amorphous In-Ga-Zn oxide (In:Ga:Zn = 3:2:1), Ga atom (neighbours O at 1.84, 1.87, 1.87 and 1.89 Å; nearest metal Ga at 3.15 Å; 1.72 Å from the defect) at an O vacancy (charge +2; the missing O was bonded to 1 In and 2 Ga; nearest metals Ga at 1.7 Å, In at 2.4 Å, Ga at 2.9 Å, Ga at 3.0 Å and In at 3.4 Å) / LAK ΔSCF on r²SCAN geometries (remark: not checked against measurements; a learned potential made the glass; includes a lasting rearrangement of the glass; without the cell's charged background, about 0.2 eV higher per unit of positive charge) / Ga 2p core-level binding energy shift relative to the Ga average in the defect-free film 0.24 eV
amorphous In-Ga-O with In:Ga = 1:1, Ga atom (neighbours O at 1.81, 1.88 and 1.97 Å; H at 1.56 Å; nearest metal Ga at 2.77 Å; 1.56 Å from the defect) at an O vacancy holding one H (charge -1; as H on metal; the missing O was bonded to 1 In and 2 Ga; nearest metals Ga at 2.0 Å, Ga at 2.2 Å, In at 2.3 Å, In at 2.8 Å and In at 3.5 Å) / HSE06 ΔSCF on r²SCAN geometries (remark: not checked against measurements; a learned potential made the glass; metals trap two of the electrons, and in HSE06 such forms are almost never as stable as charge +1; includes a lasting rearrangement of the glass; without the cell's charged background, about 0.2 eV higher per unit of positive charge) / Ga 2p core-level binding energy shift relative to the Ga average in the defect-free film 0.40 eV
amorphous Ga-Zn-O with Ga:Zn = 2:1, Ga atom (neighbours O at 1.88, 1.89 and 1.98 Å; H at 1.55 Å; nearest metal Ga at 3.02 Å; 1.55 Å from the defect) at interstitial H (charge -1; as H on metal; nearest metals Ga at 1.6 Å, Ga at 3.3 Å, Ga at 3.4 Å, Ga at 3.5 Å and Ga at 3.5 Å) / HSE06 ΔSCF on r²SCAN geometries (remark: not checked against measurements; a learned potential made the glass; usually not the lowest form at this charge; without the cell's charged background, about 0.2 eV higher per unit of positive charge) / Ga 2p core-level binding energy shift relative to the Ga average in the defect-free film 0.08 eV
amorphous Ga-Zn-O with Ga:Zn = 5:1, Ga atom (with a share of the trapped electrons; neighbours O at 1.84, 1.91 and 1.97 Å; nearest metal Ga at 2.48 Å; 2.69 Å from the defect) at interstitial H (charge -1; as a hydroxyl; nearest metals Ga at 2.4 Å, Ga at 2.5 Å, Ga at 2.5 Å, Ga at 2.7 Å and Ga at 2.9 Å) / r²SCAN ΔSCF (remark: not checked against measurements; a learned potential made the glass; metals trap two of the electrons; includes a lasting rearrangement of the glass; without the cell's charged background, about 0.2 eV higher per unit of positive charge) / Ga 2p core-level binding energy shift relative to the Ga average in the defect-free film -0.23 eV